Simulation summary

Q: What does r2SCAN give for interstitial Ru in monoclinic HfO2 (P21/c) (remark: the spin is unsure; a lower state may be missing)?
A: The number of singly occupied orbitals in the -2 charge state is 0.0, the μ_Ru in the PAW sphere at defect charge state q = +5 is 0.72 Bohr magnetons, the μ_Ru in the PAW sphere at defect charge state q = +4 is 1.41 Bohr magnetons, the μ_Ru in the PAW sphere at defect charge state q = +3 is 0.79 Bohr magnetons and the μ_Ru in the PAW sphere at defect charge state q = +1 is 0.86 Bohr magnetons.

Task: estimate the scalar-relativistic CCSD(T) result for the Fe–Rh pair (neutral atoms, isolated) (head-on impact, CM-frame energies, lowest electronic state obtained) (remark: not checked against measurements).
Answer: internuclear separation at closest approach for E = 30 eV 1.240 angstrom, internuclear separation at closest approach for E = 100 eV 1.013 angstrom, internuclear separation at closest approach for E = 300 eV 0.804 angstrom, internuclear separation at closest approach for E = 1000 eV 0.601 angstrom and internuclear separation at closest approach for E = 3000 eV 0.424 angstrom

Q: What does transition-state theory on HSE06-D3(BJ)//r2SCAN+rVV10 give for the reaction O-H* + Hf(NMe2)4 → O-Hf(NMe2)3* + HNMe2 (Hf(NMe2)4 = tetrakis(dimethylamido)hafnium) at a full inhibitor layer of acetic acid (bound by AcOH + OH* → C2H3O2* + H2O; 5.4 per nm²) on a-Al2O3 with an OH site density of 7.2 sites/nm² (1.11 nm² periodic slab, gas held at 10 Pa) (remark: not checked against measurements; a surface atom is drawn up, over an unknown barrier; one patch of a glass that a learned potential made; the reference layer relaxed to a lower form; the slab has a lower form; with estimated vibrations)?
A: The lg(r_net / s⁻¹) per site, competing pathways excluded, T = 150 °C is -21.8, the lg(r_net / s⁻¹) per site, competing pathways excluded, T = 250 °C is -18.7 and the lg(r_net / s⁻¹) per site, competing pathways excluded, T = 350 °C is -16.5.

Task: estimate the LAK on r2SCAN geometries result for a Zn atom (neighbours O at 1.90, 1.91 and 1.99 Å; H at 1.70 Å; nearest metal Zn at 2.78 Å; 1.7 Å from the defect) at an O vacancy holding two H (charge +1; as two H on metals; the missing O was bonded to 2 In and 2 Zn; nearest metals Zn at 1.8 Å, Zn at 2.4 Å, In at 2.5 Å, In at 2.6 Å and Zn at 2.7 Å) in amorphous InZnO_x (In/Zn = 1/3) (remark: a learned potential made the glass; the structure isn't a minimum in HSE06; the isotropic part lacks core polarization; this form is never the stable one in HSE06).
Answer: isotropic ⁶⁷Zn hyperfine coupling constant -57.7 MHz, ⁶⁷Zn HFC tensor principal value of least magnitude -47.4 MHz, intermediate-magnitude ⁶⁷Zn A-tensor principal component -50.7 MHz and zinc-67 principal hyperfine parameter A of largest magnitude -75.0 MHz

Task: estimate the DLPNO-CCSD(T)/CBS//B3LYP-D4 plus ωB97M-V/SMD solvation result for aqueous-phase Si–C scission by HF in the SiF3-CH2SiH3 cluster model of SiC or SiCO (microsolvated by 3 extra waters, 1 mol/L etchant, associative route) (remark: this method missed its lab check).
Answer: free energy of the pre-reaction complex with respect to the isolated reactants at 25 °C 33.2 kJ mol⁻¹, ΔG at 25 °C from the separated reactants to the first transition state (Si–F bond formation with hydrogen transfer) 48.0 kJ mol⁻¹, free energy of the adduct intermediate relative to the isolated reactants at 25 °C 23.2 kJ mol⁻¹, Gibbs energy of the second transition state relative to the separated reactants (Si-O forms, Si-C breaks and 2 H transfers, 25 °C) 152.5 kJ/mol and Gibbs energy ΔG of the post-reactive complex relative to the reactants at infinite separation (25 °C) -58.3 kJ mol⁻¹

Task: estimate the HSE06 result for La on In's site next to a vacancy of In in bixbyite In2O3 (Ia-3) (in the lowest form on its migration path) (remark: a rival form or path lies close; not checked against measurements).
Answer: relaxation volume of the defect with charge -3, electron chemical potential at the VBM 21.2 Å3 and Ω_rel for q = -3 with EF at the conduction-band minimum 3.4 Å3

Task: estimate the PBE0-D3(BJ)//ωB97X-D3(BJ) result for gaseous IrF3(OH)⁻ (triplet, anion of: trifluoro(hydroxo)iridium) (remark: the singlet is spin-contaminated, so the true gap is probably about twice this).
Answer: singlet energy relative to the triplet (without ZPE) 0.33 eV

Q: What does RPBE//rev-vdW-DF2 give for CH3CHNC(CH3)NC(CH2)CH3* -> CH3C(CH2)NC(CH3)NCCH3* + H* on δ-Ni2Si(100) with Ni termination, in the b < a < c setting (remark: not checked against measurements)?
A: The reaction energy at infinite separation of the adsorbed species is 0.37 eV.

Q: What does ωB97M-V//ωB97X-D3(BJ) give for dissociative electron capture by gaseous RuO2I to give RuO2 + I⁻ (remark: not checked against measurements; unsure, as CCSD(T) disagrees)?
A: The thermodynamic energy threshold E_thr at 0 K is -1.04 eV.

Task: estimate the HSE06 (relaxed in HSE06) result for O-site F in amorphous Ga-Zn mixed oxide ([Ga]:[Zn] = 1:5) (O site, originally CN = 4 with r(O–Zn) = 1.96, 2.00, 2.02, 2.03 Å) (remark: a learned potential made the glass; not checked against measurements; one site in one model; the ion has left its site, so it's more like an interstitial near a neutral vacancy).
Answer: transition level (−/+) below Ec -0.51 eV

Q: What does LC-ωPBE-D3(BJ)/SMD//B3LYP-D4 with no outer waters give for the displacement of one H2O from [Fe(CN)(H2O)5]²⁺(aq) by CN⁻(aq) to form [Fe(CN)2(H2O)4]⁺(aq) (ligand, in any protonation state: cyanide) (remark: the same calculation in ωB97M-V/SMD missed its lab check; the method's mean absolute error on like measurements is 8.8 log units)?
A: The log K for binding at 25 °C is 13.5.

Task: estimate the r2SCAN+rVV10 on rescaled rev-vdW-DF2 geometries result for substitutional H at a top-layer Al site of the Al/Ir-terminated IrAl(110) surface (H sits at the side of the vacancy, whose formation is included) (remark: the same calculation in rev-vdW-DF2 missed its lab check on pure metals).
Answer: substitution energy (H taken from gaseous ½ H2, Al returned to solid Al) 2.89 eV and E_seg (vs. equivalent site 4.4 Å deep, negative when this site is preferred) -0.04 eV

Q: What does LAK on r2SCAN geometries give for an O atom (bonded to 1 In and 3 Zn at 1.91 to 2.13 Å) in amorphous mixed oxide of indium, gallium and zinc in the atomic proportions 1:1:2 (non-defective cell, melt-quench realization 5) (remark: such values missed their lab check; a learned potential made the glass)?
A: The ¹⁷O quadrupolar coupling constant C_Q is -2.25 MHz.

Q: What does CCSD(T)//ωB97X-D3(BJ) give for cleavage of the PbO–Cl bond in gas-phase PbOCl (remark: not checked against measurements)?
A: The BDE(0 K) is 1.64 eV.

Q: What does HSE06 give for an O vacancy (charge +1; the missing O was bonded to 4 In; nearest metals In at 1.9 Å, In at 2.0 Å, In at 2.5 Å, Zn at 2.9 Å and In at 3.0 Å) in amorphous InZnO_x (In/Zn = 1/2) (remark: not checked against measurements; a learned potential made the glass; it may ionize in a larger cell)?
A: The E(q) − [E(q+1) + E(q−1)]/2 (positive means charge state q is never stable) is 0.32 eV.

Task: estimate the harmonic transition-state theory on RPBE//rev-vdW-DF2 result for the reaction Ir(acac)3* + O* → Ir(acac)2* + CH3C(O)2CHC(CH3)O* on Ir(111) (acac: acetylacetonate) (remark: the path may rise further; the barrier may be far too high, as the path may not begin at the reactant's lowest pose; only an estimate, as no saddle converged).
Answer: log10 of the site-normalized forward rate constant in s⁻¹ at unit coverages, 200 °C -6.2, log10 of the site-normalized forward rate constant in s⁻¹ at unit coverages, 300 °C -2.8, log10 of the site-normalized forward rate constant in s⁻¹ at unit coverages, 400 °C -0.5 and log10 kb (s⁻¹ per site, unit coverages) at 300 °C -6.1

Q: What does optB88-vdW//r2SCAN+rVV10 give for the reaction O-[C6H11]* + MoCl5 → O-MoCl4* + [C6H11]Cl at a full inhibitor layer of 3-hexyne (bound by hexyne + H* → C6H11*; 2.7 per nm²) on amorphous MoO3 with 4.1 OH/nm² (model of the native oxide on Mo) (simulation cell cross-section 1.46 nm²) (remark: not checked against measurements; a structure isn't fully relaxed; from a constrained structure, not a true saddle; one patch of a glass that a learned potential made)?
A: The transition-state energy relative to the separated reactants is 1.96 eV and the activation energy Ea referenced to the adsorbed state is 2.91 eV.

Task: estimate the PBEsol + transition-state theory with r2SCAN vibrations result for a surface Pd vacancy on Pd-terminated Pd2Si(10-11) (Fe2P structure) (most stable termination, unreconstructed) (remark: the same calculation in r2SCAN missed its lab check on pure metals' adatoms; the vibrations may not be converged with the k-points; a lower path may exist; the crystal distorts easily, so it may depend on the cell; may be far off, as the crystal is nearly unstable; the path runs obliquely to this direction).
Answer: log10 of the defect diffusion coefficient along [010] in cm²/s at 300 °C -17.6, common logarithm of the surface mass-transport product δD (cm³/s) for diffusion along [010] in stoichiometric material at 100 °C -39.7, common logarithm of the surface mass-transport product δD (cm³/s) for diffusion along [010] in stoichiometric material at 300 °C -29.1 and common logarithm of the surface mass-transport product δD (cm³/s) for diffusion along [010] in stoichiometric material at 400 °C -26.2

Q: What does transition-state theory on rev-vdW-DF2//r2SCAN+rVV10 give for the reaction O-H* + MoCl5 → O-MoCl4* + HCl at a full inhibitor layer of butylphosphonic acid (bound by BuPO3H2 + OH* → PC4H10O3* + H2O; 1.4 per nm²) on amorphous WO3 with 4.1 OH/nm² (model of the native oxide on W) (1.46 nm² periodic slab, gas held at 10 Pa) (remark: not checked against measurements; from a constrained structure, not a true saddle; one patch of a glass that a learned potential made; the products lie above the transition state; with estimated vibrations)?
A: The log10 of the forward rate constant from the adsorbed state (s⁻¹) at 400 °C is 6.2.

Task: estimate the HSE06-D3(BJ)//r2SCAN+rVV10 result for the reaction SiH2* → SiH* + H* (decomposition of an adsorbed fragment; the group's H moves to a surface Si atom that is bonded to its site) bridging neighbouring atoms of two dimers in one row (Si and Si) on otherwise clean Si(001)-2×1 with one C atom substituted at the nearest equivalent top-layer site that is not bonded to the site (periodic surface cell, 2.36 nm²) (remark: not checked against measurements; a state with two lone dangling bonds may have a lower, spin-polarized form).
Answer: reaction energy (ΔE_rxn) 0.10 eV

Task: estimate the r2SCAN ΔSCF result for a Ga atom (neighbours O at 1.81, 1.83, 1.84 and 1.87 Å; nearest metal Zn at 3.08 Å) in amorphous mixed oxide of indium, gallium and zinc in the atomic proportions 4:2:3 (non-defective cell, melt-quench realization 3) (remark: not checked against measurements; a learned potential made the glass).
Answer: Ga 2p core-level shift (CLS) from the mean Ga binding energy in the pristine film -0.20 eV

Task: estimate the r2SCAN-D4//ωB97X-D3(BJ) result for the gas-phase dissociative ionization e⁻ + Nb(OEt)2 → Nb(OEt) + OEt⁺ (rearranged) + 2 e⁻ (remark: not checked against measurements).
Answer: thermodynamic energy threshold E_thr at 0 K 11.35 eV

Q: What does r2SCAN-D4//ωB97X-D3(BJ) give for the gas-phase ion-pair formation e⁻ + SnH2(OMe) → SnH2⁻ + OCH3⁺ (rearranged) + e⁻ (remark: not checked against measurements)?
A: The thermodynamic energy threshold E_thr at 0 K is 8.29 eV.

Q: What does r2SCAN+rVV10 give for wurtzite AlN alloyed with B and Gd at 8.33% and 8.33% of the cation sites, respectively (0 GPa, Al40B4Gd4N48 quasirandom supercell, single configuration, one polar domain)?
A: The piezoelectric tensor component e33 at fixed internal coordinates is -0.48 C/m2, the e33, ionic part is 2.18 C/m2 and the clamped-ion elastic modulus C33 is 453 GPa.

Q: What does LDA give for wurtzite AlN alloyed with Mg and Sn at 8.33% and 8.33% of the cation sites, respectively (zero pressure, one Al40Mg4Sn4N48 SQS) (remark: the same calculation in r2SCAN+rVV10 missed its lab check)?
A: The k_t² is 9.4 %.

Q: What does HSE06 on r2SCAN+rVV10 geometries give for polar orthorhombic (Pca21) HfO2 with Si on 6.25% of the cation sites ((111) epitaxial film, biaxial strain of -1%, alloy modelled by one Hf30Si2O64 SQS, spatially uniform switching via a tetragonal structure) (remark: the tetragonal structure is distorted)?
A: The computed energy gap (at the transition state) is 6.04 eV.

Q: What does r2SCAN give for an O atom (bonded to 1 In, 1 Ga and 1 Zn; 2.43 Å from the defect) at an O vacancy (charge 0; the missing O was bonded to 1 In and 2 Ga; nearest metals Ga at 1.6 Å, Ga at 1.6 Å, In at 2.7 Å, Ga at 3.2 Å and Zn at 3.3 Å) in amorphous mixed oxide of indium, gallium and zinc in the atomic proportions 2:1:2 (remark: such values missed their lab check; a learned potential made the glass)?
A: The ¹⁷O quadrupolar coupling constant C_Q is 3.93 MHz and the EFG tensor asymmetry is 0.48.

Task: estimate the r2SCAN ΔSCF result for the (Ge(Si) + N(i)) complex in diamond cubic Si (charge +1, atom: N with 3 Si at 1.70 to 1.78 Å, part of the defect) (remark: such values missed their lab check; one k-point can split like atoms by about 0.3 eV).
Answer: N 1s BE shift referenced to the nitrogen-on-silicon defect with charge -1 0.59 eV, initial-state component of the N 1s XPS chemical shift, referenced to nitrogen substituting for silicon in the -1 charge state 0.27 eV and N 1s XPS shift due to final-state effects (referenced to nitrogen substituting for silicon in the -1 charge state) 0.32 eV

Task: estimate the r2SCAN-D4//ωB97X-D3(BJ) result for the gas-phase dissociation NiOBr → NiO + Br (remark: not checked against measurements).
Answer: BDE(0 K) 3.22 eV

Q: What does ωB97M-V//ωB97X-D3(BJ) give for the gas-phase dissociative ionization e⁻ + ZnMe(SiMe3) → ZnMe⁺ + SiMe3 + 2 e⁻ (remark: not checked against measurements)?
A: The thermodynamic energy threshold E_thr at 0 K is 10.22 eV.

Task: estimate the rev-vdW-DF2 result for the elementary step Mo(C2H5)F4* + * → Mo(C2H4)F4* + H* on Mo(110) (remark: this method missed its lab check).
Answer: forward barrier Ea,fwd, referenced to the adsorbed reactant 0.51 eV

Q: What does r2SCAN on r2SCAN+rVV10 geometries give for a C atom (in C13H17HfO; bonded to 3 H and C; C-C 1.47 Å) of reacted Hf(MeCp)2Me(OMe) (split into C13H17HfO (on Ru) and CH3 (on Ru)) on bare Ru(0001) surface (at a coverage of 0.63/nm²) (remark: other products may be lower)?
A: The net Bader charge of the carbon atom in the ground state is 0.00 e, the Bader charge of C with the core hole (hole charge included) is -1.18 e and the Bader electrons gained by the adsorbate upon core-hole creation (overestimates the charge transfer) is 0.56.